DFT results

monoclinic HfO2, O-site P, O sublattice position coordinated by 3 Hf atoms, mean separation 2.08 Å, total spin magnetization 1 μB (charge state 0), 0 μB (charge state -1)
functional: r²SCAN
remark: one charge is never the lowest (negative U); such values missed their lab check
emission width at 0 K (electron capture at charge 0): 0.50 eV